First-principles data

| formula | method | forward activation barrier from the adsorbed reactant [eV] |
|---|---|---|
| cyclo[CH(O)CHCHCHCHCH]* → cyclo[CCHCH(O)CHCHCH]* + H* on Ru(10-15) | RPBE//rev-vdW-DF2 | 0.95 |